Simulation summary

HSE06-D3(BJ)//r2SCAN+rVV10 predicts that the etch step (*Si)2(*SiCl)SiCl + HCl(g) → (*Si)(*SiCl)SiCl2 + *SiH (HCl breaking the Si-Si back bond; biaxially strained by +2%) on Cl-terminated Si(100)-(2×1) (one Cl per dimer atom) (1.23 nm² cell) (remark: not checked against measurements) has an energy of adsorption before reaction (negative = favourable) of -0.16 eV and an energy change on forming the product from the separated reactants of 0.07 eV. r2SCAN+rVV10 gives the etch step (*O)2SiF2 + HBr(g) → (*O)SiBrF2 + *OH (HBr breaking the Si-O back bond; once the site has reacted with 1 HF) on hydroxylated (101) face of α-cristobalite (SiO$_{2}$) bearing 4.9 Q³ silanols per nm² (1.63 nm² cell) (remark: not checked against measurements) an energy of adsorption before reaction (negative = favourable) of -0.44 eV, an energy change on forming the product from the separated reactants of 0.25 eV and a ΔE$_{rxn}$ (separated reactants → product, best site found) of 0.10 eV.